lead chloroiodide (PbICl) (Pnma, No. 62) / r2SCAN+rVV10 / density: 6.79 g/cm³ / energy above competing phases: -6 meV/atom / cohesive energy: 3.06 eV/atom
Cr3C2 (Pnma) / r2SCAN / density: 6.71 g/cm³ / energy above competing phases: -4 meV/atom / cohesive energy: 5.14 eV/atom / states at Fermi level: 0.47 per eV per atom [experiment: density = 6.68 g/cm³ (orthorhombic, theoretical density), cohesive energy = 5.59 eV per atom (from measured formation heat and elemental cohesive energies)]
V<sub>2</sub>CSe<sub>2</sub> (P-3m1, No. 164) / r2SCAN / density: 5.83 g/cm³ / energy above competing phases: 118 meV/atom / cohesive energy: 5.14 eV/atom / states at Fermi level: 0.20 per eV per atom
W2NiB2 (Immm) / r2SCAN / density: 14.54 g/cm³ / energy above competing phases: -36 meV/atom / cohesive energy: 7.05 eV/atom / states at Fermi level: 0.29 per eV per atom
germanium(II) sulfide (GeS) (P2<sub>1</sub>/m, No. 11) / r2SCAN+D4 / density: 4.05 g/cm³ / energy above competing phases: 35 meV/atom [experiment: GeS (amorphous): density = 3.31 g/cm³ (red-brown form, specific gravity)]
Ta<sub>4</sub>AlS<sub>8</sub> (R3m, No. 160) / r2SCAN / density: 6.71 g/cm³ / energy above competing phases: 39 meV/atom / cohesive energy: 5.73 eV/atom
ZnCd<sub>4</sub>O<sub>5</sub> (I4/m, No. 87) / r2SCAN+rVV10 / density: 8.07 g/cm³ / energy above competing phases: 46 meV/atom / cohesive energy: 3.46 eV/atom
NaLa2Pt3As3 (R-3c) / r2SCAN / density: 9.20 g/cm³ / energy above competing phases: 37 meV/atom / cohesive energy: 4.99 eV/atom / states at Fermi level: 0.37 per eV per atom
HfV2O7 (C2/c) / r2SCAN / density: 3.87 g/cm³ / energy above competing phases: 52 meV/atom / cohesive energy: 6.42 eV/atom
BiCu6Mg4SbO12 (P-31m) / r2SCAN+rVV10 / density: 5.76 g/cm³ / energy above competing phases: 57 meV/atom / cohesive energy: 4.61 eV/atom
Ni23B6 (Fm-3m) / r2SCAN / density: 8.51 g/cm³ / energy above competing phases: 29 meV/atom / cohesive energy: 5.14 eV/atom / states at Fermi level: 0.74 per eV per atom
Cs5BiHfO3 (P21/m) / r2SCAN+rVV10 / density: 5.72 g/cm³ / energy above competing phases: 15 meV/atom / cohesive energy: 4.02 eV/atom
PbIr<sub>4</sub>SrGe<sub>2</sub>Si<sub>2</sub> (P4/mmm, No. 123) / r2SCAN / density: 11.50 g/cm³ / cohesive energy: 5.56 eV/atom / states at Fermi level: 0.244 per eV per atom
Na2FeAlO4 (C2221) / r2SCAN+U / density: 3.03 g/cm³ / energy above competing phases: 35 meV/atom
Hf<sub>5</sub>Sc<sub>17</sub>CsSe<sub>24</sub>S<sub>12</sub> (P1, No. 1) / r2SCAN+rVV10 / density: 4.82 g/cm³ / energy above competing phases: 29 meV/atom / cohesive energy: 5.44 eV/atom
AlAu<sub>6</sub>Ta<sub>2</sub> (C2/m, No. 12) / r2SCAN / density: 17.00 g/cm³ / cohesive energy: 4.60 eV/atom / states at Fermi level: 0.183 per eV per atom
Ag<sub>2</sub>BaSe<sub>2</sub> (I4/mmm, No. 139) / r2SCAN+rVV10 / density: 6.92 g/cm³ / energy above competing phases: 9 meV/atom / cohesive energy: 3.83 eV/atom
BiRbS<sub>2</sub> (R-3m, No. 166) / r2SCAN+rVV10 / density: 5.25 g/cm³ / energy above competing phases: -54 meV/atom / cohesive energy: 3.32 eV/atom
YBaLiS<sub>3</sub> (Cmcm, No. 63) / r2SCAN / density: 3.84 g/cm³ / energy above competing phases: -23 meV/atom / cohesive energy: 5.02 eV/atom
AlAuZn<sub>2</sub>Te<sub>4</sub> (I-42m, No. 121) / r2SCAN / density: 6.13 g/cm³ / energy above competing phases: 24 meV/atom / cohesive energy: 2.84 eV/atom
Cu<sub>2</sub>HfAs<sub>2</sub> (P-3m1, No. 164) / r2SCAN+rVV10 / density: 9.07 g/cm³ / energy above competing phases: 18 meV/atom / cohesive energy: 4.74 eV/atom / states at Fermi level: 0.12 per eV per atom
MnCrHfO7 (P-31c) / r2SCAN+U+rVV10 / density: 5.40 g/cm³ / energy above competing phases: 48 meV/atom
GaNi<sub>2</sub>KO<sub>6</sub> (P-31m, No. 162) / r2SCAN+U / density: 4.01 g/cm³ / energy above competing phases: 38 meV/atom
SnPd<sub>4</sub>Sc<sub>3</sub> (Im-3m, No. 229) / r2SCAN / density: 7.94 g/cm³ / energy above competing phases: 98 meV/atom / cohesive energy: 4.78 eV/atom / states at Fermi level: 0.58 per eV per atom